At the transition-state theory on HSE06-D3(BJ)//r2SCAN+rVV10 level, the etch step (*O)(*Si)(*SiH)SiF + HF(g) → (*O)(*Si)SiF2 + *SiH2 (HF breaking the Si-Si dimer bond; O inserted in one of its back bonds) on mono-H-terminated Si(100)-(2×1) (one H bonded to each dimer atom) (1.18 nm² surface cell) (remark: r2SCAN+rVV10 missed its lab check on barriers) shows a log10 of the reaction rate per free site (s⁻¹) from the gas at 1 Torr and 25 °C of -17.5, a log10 of the reaction rate per free site (s⁻¹) from the gas at 1 Torr and 250 °C of -8.6, a log10 of the reaction rate per free site (s⁻¹) from the gas at 1 Torr and 600 °C of -3.8, a log10 of the rate constant (s⁻¹) from the adsorbed state at 25 °C of -12.7, a log10 of the rate constant (s⁻¹) from the adsorbed state at 250 °C of -2.0 and a log10 of the rate constant (s⁻¹) from the adsorbed state at 600 °C of 3.7.
At the transition-state theory on r2SCAN+rVV10 level, the etch step (*O)4Si + HF(g) → (*O)3SiF + *OH (HF breaking the Si-O back bond) on bare α-quartz SiO2(0001), closed by siloxane bridges (1.44 nm² surface cell) (remark: this method missed its lab check on barriers; a higher saddle may lie on the way) shows a log10 of the reaction rate per free site (s⁻¹) from the gas at 1 Torr and 25 °C of -23.5, a log10 of the reaction rate per free site (s⁻¹) from the gas at 1 Torr and 250 °C of -12.6, a log10 of the reaction rate per free site (s⁻¹) from the gas at 1 Torr and 600 °C of -6.7, a log10 of the rate constant (s⁻¹) from the adsorbed state at 25 °C of -18.2 and a log10 of the rate constant (s⁻¹) from the adsorbed state at 250 °C of -5.8.